Simulation summary

r2SCAN run on Si vacancy near the interface of nitrided SiO2 on 4H-SiC(11-20), 2.2 Å deep in the 4H-SiC, measured from interface 1 (remark: one site in one model; the defect moves or rebonds away from this site; includes a wider rearrangement of the stack; the same calculation in HSE06 missed its lab check) finished: (+2/+1) charge transition level above the VBM of 4H-SiC = 0.68 eV, (+1/0) charge transition level above the VBM of 4H-SiC = 1.37 eV, (0/-2) charge transition level above the VBM of 4H-SiC = 1.75 eV